{"formula": "Sr3Si2O7", "sg": "I4/mmm", "xc": "SevenNet-0 (machine-learned potential)", "average volume per atom [Å3/atom]": 11.4}